At the r2SCAN+rVV10 on rev-vdW-DF2 geometries level, an ordered monolayer of the sulfonic acid C12H26O3S (R-SO3H → RSO3* + H*, R = dodecyl, H* on a surface anion) on clean rutile TiO2 (110) surface (molecular coverage 2.61 nm⁻², 1 per periodic cell) (remark: not checked against measurements; sensitive to the slab's thickness) shows a reaction energy per molecule (from the uncoated surface and the gas, negative if favourable) of -3.32 eV. At the r²SCAN level, a Ga atom (neighbours O at 1.87, 1.89, 1.95 and 2.00 Å; nearest metal Ga at 2.68 Å; 3.56 Å from the defect) at an O vacancy holding one H (charge 0; as H on metal; the missing O was bonded to 1 Ga and 3 Zn; nearest metals Zn at 1.5 Å, Ga at 2.0 Å, Zn at 2.5 Å, Ga at 3.1 Å and Zn at 3.1 Å) in In-Ga-Zn oxide (amorphous, 1:3:6 metal atomic ratio) (remark: a learned potential made the glass; this form is never the stable one in HSE06) shows a net s spin on the atom (in its PAW sphere) of 0.018 electrons, a net p spin on the atom (in its PAW sphere) of 0.036 electrons and a net d spin on the atom (in its PAW sphere) of 0.018 electrons. At the r2SCAN on HSE06 geometries level, Si on Hf's site next to Si on Hf's site in HfO2 (space group Pca21) (charge +1, spin 1/2, about C1 symmetry, nucleus: O with 1 Si at 1.81 Å and 2 Hf at 2.32 to 2.65 Å, with the most spin) (remark: a lower, rearranged state exists; the electron may be partly the host's own) shows a quadrupole coupling eQVzz/h of ¹⁷O of -9.20 MHz and a net spin on the atom (in its Voronoi cell) of 0.663 electrons. At the r²SCAN level, interstitial hydrogen near the interface between GeO2 and Ge(111) (2.2 Å from interface 1 in a-GeO2, bonded to 1 O for q = +1 and to 1 O for q = -1) (remark: one site in one model; one charge is only metastable; includes a wider rearrangement of the stack; the H stays a proton, with its electrons on the stack's own atoms; the same calculation in HSE06 missed its lab check) shows a transition level above valence band of Ge (+1/-1) of 0.36 eV. According to PBEsol on HSE06 geometries, rhodium substituting for silicon in zinc-blende SiC (3C polytype, charge 0, spin 1/2, about C3v symmetry, nucleus: Si with 4 C at 1.86 to 1.89 Å, 3.12 Å from the atom with the most spin, mean of 3 alike) (remark: the isotropic part lacks core polarization) has an isotropic ²⁹Si hyperfine coupling a of -4.38 MHz and an axial ²⁹Si hyperfine coupling b (A∥ = a + 2b) of -0.61 MHz. According to RPBE//rev-vdW-DF2, the reaction Ru(C6H6)(chd)* → Ru(chd)* + C6H6* on Ru(10-11) (chd: 1,3-cyclohexadiene) (remark: the path may rise further; only an estimate, as no saddle converged; further bonds break past the saddle) has an activation barrier from the adsorbed reactant of 1.07 eV and an energy of the transition state relative to the gas-phase reactant of 0.93 eV. At the rev-vdW-DF2 level, bilayer HfS2 in antiparallel alignment as it slides from the AbC AcB to the AbC BaC configuration (atomic planes listed from the bottom, A/B/C for anions and a/b/c for cations) (remark: not checked against measurements) shows a peak interlayer shear stress of 250 MPa. At the r2SCAN+rVV10 level, Ce-doped layered hexagonal ZnO with charge-compensating cation vacancies (Ce on 2.08%, vacancies on 2.08% of cation sites), layers held flat (fully relaxed Zn46CeO48 supercell, one special quasi-random structure) (remark: not checked against measurements) shows a lattice constant a of 3.410 Å and a lattice constant c of 4.455 Å. According to r²SCAN, substitutional nitrogen adjacent to an oxygen interstitial defect in diamond-cubic Ge (N↑ − N↓ equivalent to 0 μB at q = +1 and 1 μB at q = 0) (remark: depends on the cell's size) has a mass-weighted displacement ΔQ between the charge states (+1/0) of 5.53 amu^½ Å and a largest displacement of an atom between the charge states (+1/0) of 0.52 Å. According to r2SCAN ΔSCF on HSE06 geometries, an O atom (bonded to 2 Al at 1.76 Å and 1 In at 2.15 Å; 4.3 Å from the defect's centre; 1.3 Å into the amorphous Al2O3 from the interface) at an In dangling bond (backed by two P and one O) (charge 0; spin moment 1 μB; 0.4 Å into the InP from the interface) in a stack of Al2O3 on the In-terminated (001) face of InP (remark: atoms' shifts narrowly missed their lab check; one small model of the interface; the mean of any spin-split line) has a core-level O 1s binding-energy shift (relative to the same atom without the defect) of 0.04 eV. According to r²SCAN, Mn substituting for Mo at the coincidence interface of tetragonal MoSi2(110) with Ti(0001) (substituting on the most open Mo site, one solute atom per 0.71 nm², matched at 4:9 surface cells, rotated by 0.1°, Ti strained by 2.8% and 2.5%) (remark: not checked against measurements; an idealized interface, with no sites tried inside the Ti) has a segregation energy from a substitutional site in bulk MoSi2 (negative if bound) of -0.69 eV. According to ωB97M-V//r2SCAN+rVV10 with a CCSD(T) cluster correction, the etch step (*O)2Si(OH)2 + HF(g) + MeOH(g) → (*O)2SiF(OH) + CH3OH(g) + H2O(g) (HF replacing OH, with MeOH as the proton's relay) on α-quartz SiO2(0001) with 9.7 Q2 silanols (OH groups) per nm² (1.44 nm^2 surface supercell) (remark: r2SCAN+rVV10 missed its lab check on barriers) has an activation barrier (from the start of the path) of 0.69 eV, a transition-state energy (relative to the separated reactants) of -0.26 eV, a reverse barrier (from the adsorbed products) of 0.65 eV and an overall barrier (largest rise from any state to a later one, desorption included) of 0.94 eV. According to harmonic transition-state theory on RPBE//rev-vdW-DF2, the reaction Mo((CH3)3CN)2* → Mo(CH3C(CH2)(CH3)N)((CH3)3CN)* + H* on Mo/Si-terminated tetragonal MoSi2(110) has a log10 of the forward rate constant in s⁻¹ (200 °C) of -6.0, a log10 of the forward rate constant in s⁻¹ (300 °C) of -2.7, a log10 of the forward rate constant in s⁻¹ (400 °C) of -0.4 and a log10 of the backward rate constant in s⁻¹ (300 °C, per site at unit coverages) of 0.3. At the RPBE on r2SCAN geometries level, rhodium substituting for tungsten in WN (space group Pm-3m, No. 221) (remark: not checked against measurements) shows a solution energy (against bulk Rh and bulk W) of 2.04 eV. According to ωB97X-D3(BJ), the TaH2F3 + H2 → TaH3F2 + HF protolysis transition state in the gas phase (singlet-state reaction) has a Ta-F distance (breaking bond) of 2.22 Å, a Ta-F Mayer bond order (breaking bond) of 0.39, a H-H distance (breaking bond) of 1.15 Å, a H-H Mayer bond order (breaking bond) of 0.26, a Ta-H distance (forming bond) of 1.87 Å and a Ta-H Mayer bond order (forming bond) of 0.67. At the DD-r2SCAN level, carbon substituting for oxygen adjacent to zinc substituting for aluminum in alpha-Al2O3 (most stable geometry for each charge state) (remark: the supercell may bias an open shell's anisotropy; not checked against measurements) shows a slope of the formation energy with tensile biaxial strain in the (001) plane (charge +2, Fermi level at the valence band top) of -167 meV/%, a slope of the formation energy with tensile strain under uniaxial stress along [100] (charge +2, Fermi level at the valence band top, minimum over orientations) of -152 meV/% and a slope of the formation energy with tensile strain under uniaxial stress along [100] (charge +2, Fermi level at the valence band top, maximum over orientations) of 30 meV/%. At the r²SCAN level, As on O's site in monoclinic ZrO2 (space group P21/c) (on the O site with 3 Zr neighbours at a mean 2.09 Å, net spin 0 μB at charge +7 and 1 μB at charge +6) (remark: it has rearranged away from the named sites; one charge is never the lowest (negative U); an unsure charge correction; the carrier changes its orbital on the way; such barriers missed their lab check, and real ones can be far lower) shows a Marcus capture barrier (electron capture at charge +7) of 0.08 eV. According to rev-vdW-DF2//r2SCAN+rVV10, O3 on sphalerite-type ZnS(110) with one H2S per top Zn, a third of which are split into SH and H (coverage 0.82 × 10¹⁴ cm⁻², molecular state) (remark: not checked against measurements; at best metastable, as a reacted form is lower in r2SCAN+rVV10) has an adsorption energy (negative if bound) of -0.47 eV. At the RPBE level, fcc Cu Σ5 (210)[001] symmetric tilt GB with N on an interstitial site (N at one atom per 0.14 nm² of GB, loading along the GB normal at 0 K, no Poisson relaxation, 30-site bicrystal cell, narrowest dimension 3.6 Å, GB separation 12 Å, strain from clean bicrystal length L0, σ > 0 in tension) (remark: not fully relaxed; a rearranged structure's, as it has already given way in part) shows a normal stress (at 31.5% strain) of 8.1 GPa, a normal stress (at 33% strain) of 8.4 GPa and a normal stress (at 45% strain) of 7.2 GPa. According to ωB97M-V/SMD//B3LYP-D4 with no outer waters, aqueous-phase [Pb(C4H5O6)(H2O)4]+ (roughly square pyramidal, singlet, ligand bound by 1 carboxyl O, protonated at alcohol O ×2 and carboxyl O; ligand, in any protonation state: L-tartrate) has a HOMO energy of -10.320 eV, a LUMO energy (may be a diffuse state) of 0.539 eV, a continuum solvation energy of -440.6 kJ/mol and a dipole moment (about the center of mass) of 20.26 D. At the r²SCAN level, calcium substituting for gallium adjacent to phosphorus substituting for nitrogen in wurtzite GaN (space group P63mc, No. 186) (charge 0, C3v symmetry, local vibrational mode: the highest of 2, 2-fold degenerate, in a phonon gap) shows a share of the mode's kinetic energy (on the defect's P) of 0.73, a share of the mode's kinetic energy (on a Ga 2.21 Å from the defect's P, the highest in share of 3 such) of 0.08, a share of the mode's kinetic energy (on a Ga 2.21 Å from the defect's P, the 2nd highest in share of 3 such) of 0.08 and a share of the mode's kinetic energy (on a Ga 2.21 Å from the defect's P, the 3rd highest in share of 3 such) of 0.08. According to r²SCAN, cleavage through a sheet of Al on Ru sites in the (110) plane of RuAl (space group Pm-3m) (1.99 Al per nm² or 1 per 4 primitive cells of the plane, neutral cell, cut between atomic planes 2.11 Å apart, with Ru and Al outermost on both sides) (remark: r2SCAN probably overstates the clean faces' magnetism) has a rigid separation energy (at a rigid opening of 0.25 Å) of 0.363 J/m², a rigid separation energy (at a rigid opening of 0.45 Å) of 0.957 J/m², a rigid separation energy (at a rigid opening of 0.55 Å) of 1.287 J/m², a rigid separation energy (at a rigid opening of 0.65 Å) of 1.618 J/m², a rigid separation energy (at a rigid opening of 0.9 Å) of 2.384 J/m² and a rigid separation energy (at a rigid opening of 1.4 Å) of 3.468 J/m². At the r2SCAN+rVV10 level, an individual W atom on the (110) surface of Nb shows a distance to the nearest Nb atom (at its lowest site) of 2.43 Å, a height above the clean surface's outermost atom (at its lowest site) of 1.62 Å, a Bader charge (at its lowest site) of -0.64 e and a magnitude of its Hirshfeld spin moment (at its lowest site) of 0.00 μB. According to HSE06 ΔSCF on r2SCAN+rVV10 geometries, an O atom (in ClMoO2; bonded to Mo) of reacted MoO2Cl2 (split into ClMoO2 (on O and Y) and Cl (on Y)) on fluorinated (111) face of bixbyite-structured Y2O3 carrying 3.1 bridging fluorine atoms per square nanometer (adsorption density 0.52 nm⁻²) (remark: its lab check passed, but had no case like this; other products may be lower; less sure, as electrons probably drifted into a level that the hole pulls down) has a core-level O 1s binding energy (from the vacuum level of the adsorbate-free surface, calibrated to one measured line) of 536.43 eV and a core-level O 1s binding-energy shift (relative to the substrate's own line) of 2.51 eV.